## diamond (C), S$_\text{C}$-H$_\text{i}$ pair, trigonal C_3v center, charge q = +1
PBEsol at r2SCAN's lattice results
bond length H-S (at the defect): 1.296 Å